DFT results

| formula | symmetry | case | theory | remark | E_surf [J/m^2] |
|---|---|---|---|---|---|
| YPdAs | Pnma | (100) surface, 6.9 Å film | r²SCAN | - | 1.43 |
| MgNiN | P4/mmm | (110) surface plane, 6.6 Å thin film | DFT-LDA | doubtful: it includes the strain energy of another functional's geometry | 1.03 |
| TaIrCo | P63/mmc | (10-10) surface, 7.3 Å film | r²SCAN | - | 2.69 |
| Rh₈Sn | I4/mmm | (001) surface plane, 3.8 Å thin film | PET-OMAD-S (machine-learned potential) | - | 2.24 |
| YLuO₃ | R-3 | (0001) surface plane, 9.9 Å thin film | HSE | - | 1.51 |
| K3BP2 | C2/c | (110) surface, 12.3 Å film | r2SCAN+D3(BJ) | doubtful: it includes the strain energy of another functional's geometry | 0.35 |
| Fe4Pt2Pd2Ni | C2/m | (100) surface, 10.7 Å film | r²SCAN | - | 2.03 |
| Ti4InGeC2 | P-6m2 | (11-20) surface, 4.6 Å film | r²SCAN | - | 2.31 |
| Mn₂GeSe₄ | I-42m | (101) surface plane, 5.1 Å thin film | GGA-PBEsol | not the ground state | 0.25 |
| Ba₃Ca | P4/mmm | (110) surface plane, 13.5 Å thin film | r2SCAN+SOC | - | 0.36 |
| Ti5RhPd4 | P4/mmm | (110) surface, 8.0 Å film | HSE | doubtful: it includes the strain energy of another functional's geometry | 1.93 |
| Ba₂Zn₂O₂SeTe | P3m1 | (11-20) surface plane, 6.3 Å thin film | SevenNet-l3i5 (machine-learned potential) | - | 0.38 |
| Si2GeN4 | P21/m | (010) surface, 5.9 Å film | r²SCAN | - | 2.64 |
| Ir₃Co | I4/mmm | (100) surface plane, 7.5 Å thin film | r²SCAN | - | 3.01 |
| CaMgGe | Pnma | (100) surface plane, 18.5 Å thin film | MACE-MPA-0+D3(BJ) (machine-learned potential) | - | 1.14 |
| Sc4GeO8 | C2/m | (100) surface, 15.1 Å film | SevenNet-l3i5+D3(BJ) (machine-learned potential) | - | 1.33 |